Calculated properties

## the gas-phase ligand exchange WH3(O)F + BH3 → WH4(O) + BH2F
ωB97X-D3(BJ) results
reacting W-F bond length in reactant 1: 1.87 Å
Mayer bond order of the reacting W-F bond in the first reactant: 0.95
Hirshfeld atomic charge on tungsten in reactant 1: 0.67 e
r(B-H) for the reacting bond of reactant 2: 1.20 Å
MBO of the reacting B–H bond in reactant 2: 0.98
Hirshfeld partial charge on the B atom of the second reactant: 0.18 e